N_O near the a-Al₂O₃/a-InGa₃Zn₂O₈ interface, site with 1 Al, 1 Ga and 1 Zn neighbors in amorphous InGa₃Zn₂O₈, 0.2 Å away from interface 1
functional: HSE06
remark: one site in one model; a metastable level; the glass itself may hold the carrier; includes a wider rearrangement of the stack; not converged with the cell's size; this method missed its lab check
transition level above valence band of amorphous InGa3Zn2O8 (+2/+1): 2.43 eV
transition level below conduction band of amorphous InGa3Zn2O8 (+2/+1): 0.43 eV
transition level above valence band of amorphous Al2O3 (+2/+1): 2.17 eV
transition level below conduction band of amorphous Al2O3 (+2/+1): 3.27 eV